Simulation summary

Task: estimate the optB86b-vdW result for the (11-20) surface of BeZnO2 in P3m1 (7.4 Å film) (remark: doubtful: it includes the strain energy of another functional's geometry).
Answer: surface formation energy 0.86 J/m^2

Q: What does DFT (PBE) give for BiGe₂SbTe₅(010) in Cm (film thickness 12.3 Å)?
A: The surface formation energy is 0.10 J/m^2.

Task: estimate the DFT (PBEsol) result for a (10-10) slab of ZnTe (zinc telluride) in P6₄22 (film thickness 9.9 Å).
Answer: surface formation energy 0.34 J/m^2
Measurements on ZnTe (F-43m) find a surface energy of 0.56 J/m² ((110) face, fracture energy, fracture experiments).

Q: What does PET-OMAD-S (machine-learned potential) give for wurtzite zinc sulfide(11-20) (film thickness 7.6 Å)?
A: The surface formation energy is 0.45 J/m^2.

Task: estimate the DFT (PBE) result for the (11-20) surface of ZrMoN2 in P-6m2 (5.9 Å film) (remark: doubtful: it includes the strain energy of another functional's geometry).
Answer: surface formation energy 2.09 J/m^2

Task: estimate the DFT (r2SCAN) result for BFeNi(010) in Ima2 (film thickness 5.0 Å) (remark: doubtful: it includes the strain energy of another functional's geometry).
Answer: surface formation energy 2.92 J/m^2

Task: estimate the r²SCAN+rVV10 result for MoTaW₂(001) in C2/c (film thickness 6.8 Å) (remark: doubtful: it includes the strain energy of another functional's geometry).
Answer: surface formation energy 3.60 J/m^2

Task: estimate the DFT (PBE) result for RhRu(11-20) in R-3m (film thickness 4.0 Å).
Answer: surface formation energy 2.60 J/m^2

Q: What does DFT (PBE) give for CrN₃Sr₃(0001) in P6₃/m (film thickness 10.5 Å) (remark: doubtful)?
A: The surface formation energy is 0.61 J/m^2.

Q: What does PET-OMat-S (machine-learned potential) give for Co₃MgO₄(100) in C2/m (film thickness 9.5 Å) (remark: not the ground state)?
A: The surface formation energy is 1.69 J/m^2.

Q: What does PBE+D3(BJ) give for the (11-20) surface of MgZn2O3 in P3m1 (4.9 Å film) (remark: doubtful: it includes the strain energy of another functional's geometry)?
A: The surface formation energy is 1.34 J/m^2.

Q: What does DFT (PBEsol) give for GeSb₂Se₂Te₂(10-11) in R-3m (film thickness 7.1 Å)?
A: The surface formation energy is 0.30 J/m^2.

Task: estimate the DFT (PBEsol) result for a (010) slab of HfSiO₄ (hafnium silicate) in Cmmm (film thickness 9.8 Å).
Answer: surface formation energy 1.53 J/m^2

Task: estimate the MACE-MPA-0 (machine-learned potential) result for a (100) slab of CrNbO₄ (chromium niobate) in I-4m2 (film thickness 3.9 Å).
Answer: surface formation energy 0.63 J/m^2

Task: estimate the DFT (PBEsol) result for the (001) surface of Ti6GaAl5 in C2/m (11.8 Å film).
Answer: surface formation energy 1.84 J/m^2

Task: estimate the DFT (PBE) result for La₄N₂S₃(100) in Pnnm (film thickness 10.2 Å).
Answer: surface formation energy 0.86 J/m^2